First-principles data

Within r2SCAN molecular dynamics, the recoil ejection of F from the surface of fluorinated α-Al2O3(1-102), with 8.2 terminal F and 8.2 bridging F per nm² (kick along the outward normal to the F atom, which has 1 F-Al bond to the surface and lies 0.01 Å below the highest atom, 1.22 nm² cell at 0 K, one trajectory after a recoil of 8.636 eV) is found to have a restoring force on F at 6 fs of 4.94 eV/Å, a restoring force on F at 13.19 fs of 4.01 eV/Å, a restoring force on F at 20.64 fs of 3.17 eV/Å, a restoring force on F at 32 fs of 1.50 eV/Å, a restoring force on F at 46.33 fs of 0.73 eV/Å and a restoring force on F at 63.42 fs of 0.31 eV/Å.
Within LAK on r2SCAN geometries, a Zn atom (bonded to 4 O; to 5 O without the defect; 2.57 Å from the defect) at interstitial H (charge -1; as a hydroxyl; nearest metals Ga at 2.4 Å, In at 2.5 Å, Zn at 2.6 Å, In at 2.7 Å and Zn at 2.7 Å) in non-crystalline InGaZnO4 formed by cooling at 270 kelvin per picosecond (remark: such values missed their lab check; a learned potential made the glass; it may ionize in a larger cell; metals trap two of the electrons, and in HSE06 such forms are almost never as stable as charge +1; includes a lasting rearrangement of the glass) is found to have a ⁶⁷Zn NQCC (C_Q) of 38.5 MHz.
Within LAK on r2SCAN geometries, a Zn atom (bonded to 4 O at 1.94 to 2.14 Å) in non-crystalline In–Ga–Zn oxide with [In]:[Ga]:[Zn] = 4:2:3 (defect-free, quenched sample 4) (remark: such values missed their lab check; a learned potential made the glass) is found to have a ⁶⁷Zn NQCC (C_Q) of 25.0 MHz.
wurtzite AlN doped with 8.33% Gd on the cation sites ((0001) film at 0% biaxial strain, one quasi-random Al44Gd4N48 cell) was studied in r2SCAN+rVV10, where its average QTAIM atomic charge of Al equals 2.49 e, its average QTAIM atomic charge of Gd equals 1.87 e and its average QTAIM atomic charge of N equals -2.44 e.
an O vacancy with added H and F near the interface of amorphous Al2O3 on bixbyite In2O3(001) (0.0 Å into the bixbyite In2O3 from interface 1) was studied in DFT (r2SCAN) (remark: one site in one model; one charge is only metastable; the same calculation in HSE06 missed its lab check), where its +2/0 ionization level above the VBM of bixbyite In2O3 equals 2.41 eV.
Within DFT (LDA), cation–anion codoped Pca2₁ HfO2 (Y on 12.5% of cation sites, F on 6.25% of anion sites) (stress-free, one quasi-random Hf28Y4O60F4 cell, lowest unconstrained path found for polarization reversal in 32 formula units) (remark: not checked against measurements) is found to have a barrier height for polarization switching of 58.1 meV per formula unit.
The reaction [C5H7O2]* + TiCl4 → Cl* + [C5H7O2]TiCl3 at a full inhibitor layer of acetylacetone (enol) (bound by Hacac + NH2* → C5H7O2* + NH3; 3.4 per nm²), less one molecule per cell, on amorphous Si3N4 with 4.3 NH2 and 4.3 NH per nm² (1.16 nm² cell, gas at 10 Pa) was studied in transition-state theory on HSE06-D3(BJ)//r2SCAN+rVV10 (remark: not checked against measurements; its edge-sharing tetrahedra may be unusually reactive; one patch of a glass that a learned potential made; the slab has a lower form; with estimated vibrations), where its log10 of the site-normalised net rate (s⁻¹) at 150 °C, parallel reactions not considered equals -21.6, its log10 of the site-normalised net rate (s⁻¹) at 250 °C, parallel reactions not considered equals -17.7 and its log10 of the site-normalised net rate (s⁻¹) at 350 °C, parallel reactions not considered equals -15.0.
Within DFT-PBEsol, the SnS-type phase of monolayer SnS (at +4% biaxial strain, in a form with the polar displacement turned along the zigzag axis, on the polar form's lattice) (remark: not checked against measurements) is found to have a total energy minus that of the polar form of 10.77 meV per 4-atom cell.